Crystal  Symmetry  System  Theory  Remark  Result
NbN  P6̄2m  neutral vacancy on the N sublattice, 36-atom supercell, N-rich conditions  HSE06  doubtful: it includes the strain energy of another functional's geometry  formation energy 3.44 eV
AuPd₂(001) slab  C2/c  6.9 Å slab  r²SCAN  -  work function 5.42 eV
AgF2  -  (010) film, about 11 Å thick, with I for the outermost F  OFR2  -  density of states within about 0.2 eV of the Fermi level 0.637 states/eV per atom
CrNi3  P63/mmc  -  PBEsol+DMFT  -  largest lasting moment of a d shell in the paramagnet 2.369 μB; largest instantaneous moment of a d shell 3.006 μB
NiMn₂Cr  P4/mmm  -  MEAM (force field)  without LO-TO splitting  highest zone-center phonon 288 cm-1
HgCN₂  P2₁/c  Au atom occupying a Hg lattice site, sublattice concentration 1/8  rVV10  doubtful  net spin moment of the cell 0.332 μB; largest spin moment on one atom 0.044 μB
Pd₃CdO₄  Pm3̄n  neutral vacancy on the Cd sublattice, supercell size: 32 atoms  r²SCAN  -  mean outward shift of the defect site's first shell of neighbours 0.137 Å; largest shift of a host atom 0.137 Å
ScTi3Co2Ni6  Cm  -  SevenNet-l3i5 (machine-learned potential)  -  transverse speed of sound in a polycrystal 2.908 km/s; elastic Debye temperature 417.4 K
Ti2Cu3Al3  Pmmm  neutral Ti-on-Al antisite (site 1 of 3), 32-atom cell  r²SCAN+D3(BJ)-ATM  doubtful: the average over energy may be far from the value at the Fermi level itself, and can even change the other way  density of states within about 0.4 eV of the Fermi level 0.711 states/eV per atom
ordered Hf₀.₂₅Zr₀.₇₅SSe  P1  neutral interstitial Se, supercell size: 24 atoms  M11  -  theoretical widest gap near the Fermi level 5.425 eV; theoretical gap between filled and empty levels 5.425 eV
Al₅PdY  P4/mmm  Zn atom occupying a Pd lattice site, sublattice concentration 1/4  SG4  -  substitution energy 2.57 eV
Ga2SiSe  I-42d  -  HSE06  -  theoretical band gap 1.74 eV
GaAu₂Te₃(010) slab  Cc  13.1 Å slab  PBEsol  -  work function 4.91 eV
Pd4Ni  -  (001) film, about 9 Å thick ({100} on the underlying cubic axes), with Li for the outermost Pd  PBEsol  -  mean distance to the nearest neighbour 2.574 Å; height between the outermost atoms 6.876 Å; distance from a replaced site to the nearest atom of the rest of the film 2.571 Å
ordered MoSi₀.₅Ge₁.₅(010) slab  Cm  9.8 Å slab  LDA  -  density of states within about 0.2 eV of the Fermi level 0.561 states/eV per atom
Ba3Au  R-3m  (11-20) surface, 6.9 Å film  r²SCAN  -  mean distance to the nearest neighbour 3.525 Å; distance between the film's outermost nuclei 4.640 Å; shortest distance between two atoms 3.216 Å